{"formula": "VPtS3Se", "sg": "#156", "case": "collinear AFM, moments changing sign from one (0001) plane to the next", "xc": "rev-vdW-DF2", "net magnetic moment μ [Bohr magnetons per atom]": 0.00}